DFT results

FeMn2Pt (I-4m2, no. 119) was studied in r²SCAN, where its magnetisation μ_0M equals 0.59 T and its spin polarisation at the Fermi level equals -36 %.
The 193Ir Mössbauer spectrum of Rb2IrNb3O12 (R-3m) was studied in r²SCAN, where its Ir IS vs. Ir metal equals 1.41 mm/s.
CoPaRbS3 (Cmcm, no. 63) was studied in r²SCAN, where its number of electrons in occupied 4p states per Rb atom equals 6.0, its E_F-referenced center of mass of the occupied Rb 4p partial DOS equals -12.08 eV, its number of electrons in occupied 3d states per Co atom equals 7.7, its E_F-referenced center of mass of the occupied Co 3d partial DOS equals -2.46 eV, its number of electrons in occupied 6d states per Pa atom equals 2.8 and its number of electrons in occupied 5f states per Pa atom equals 1.8.
Within r²SCAN shifted to the HSE06 gap, Gd3O7Os (Amm2, no. 38) is found to have a n (E ∥ a, λ = 589 nm) of 2.53, a refractive index for 589 nm light polarised parallel to the b-axis of 2.29 and a refractive index n_c at 589 nm of 2.29.
Within r²SCAN+U+rVV10, RbV3Cl12 (P-3) is found to have a number of electrons in occupied 4p states per Rb atom of 6.0, an E_F-referenced center of mass of the occupied Rb 4p partial DOS of -10.25 eV, a number of electrons in occupied 3d states per V atom of 3.4, an E_F-referenced center of mass of the occupied V 3d partial DOS of -3.23 eV, a number of electrons in occupied 3p states per Cl atom of 5.4 and an E_F-referenced center of mass of the occupied Cl 3p partial DOS of -3.30 eV.
Cu3NbSe2Te2 (Cmm2, no. 35) was studied in r²SCAN+rVV10 shifted to the HSE06 gap, where its n (E ∥ a, λ = 589 nm) equals 3.65, its refractive index for 589 nm light polarised parallel to the b-axis equals 3.42 and its refractive index n_c at 589 nm equals 3.46.
Within r²SCAN + spin-orbit coupling, Sr8Ge3N4 (Cc) is found to have a VB spin splitting of 0.00 meV and a spin-splitting energy ΔE (CB) of 0.00 meV.
La2Ni2SbP (P-6m2) was studied in r²SCAN, where its imaginary dielectric function ε_2 (interband only) at 3 eV equals 8.7 and its imaginary dielectric function ε_2 (interband only) at 5 eV equals 8.8.
tetragonal Mo5Si3 (I4/mcm) was studied in r²SCAN, where its plasma frequency ω_p equals 3.41 eV, its Fermi-surface rms average of v_F equals 3.62 ×10⁵ m/s, its ρλ equals 16.1 ×10⁻¹⁶ Ω m², its lowest plasma frequency ω_p equals 3.22 eV, its maximum plasma energy ħω_p equals 3.51 eV and its resistivity–mean free path product along the best axis equals 15.3 ×10⁻¹⁶ Ω m².
Br6NiPu (C2/m, no. 12) was studied in r²SCAN+U+rVV10, where its distance to the convex hull equals 61 meV/atom, its density ρ equals 5.47 g/cm^3 and its E_form (SOC) equals -1.186 eV per atom.
Within r²SCAN+rVV10, orthorhombic barium dichloride is found to have a number of electrons in occupied 5p states per Ba atom of 6.0, an occupied Ba 5p band centre relative to the VBM of -10.35 eV, a number of electrons in occupied 3p states per Cl atom of 5.8 and an occupied Cl 3p band centre relative to the VBM of -1.02 eV.
InO12Pu3Tl2 (C2, no. 5) was studied in r²SCAN, where its V/N equals 18 Å³ per atom.
Fe2InO4 (Cm, no. 8) was studied in HSE06, where its calculated minimum direct band gap equals 0.99 eV.
Nd3VO4Se3 (Pm) was studied in r²SCAN, where its shortest V–O distance equals 1.98 Å, its shortest Nd–O distance equals 2.34 Å, its distance between nearest selenium atoms equals 2.48 Å and its shortest V–Se distance equals 2.49 Å.
Within r²SCAN, Ti4RhIr (C2/m) is found to have a free-carrier plasma energy without interband screening of 3.88 eV, a minimum Drude plasma frequency over polarization directions of 3.17 eV, a lowest plasmon frequency of 11.48 eV, an opaque-surface solar absorptance α_sol of 40 %, a fraction of daylight transmitted by a 10-nm-thick film of 13 % and a bandwidth of hyperbolic dispersion of 0.00 eV.
CsFeIrO6 (P312, no. 149) was studied in r²SCAN+U, where its N(E_F) with SOC equals 0.32 per eV per atom.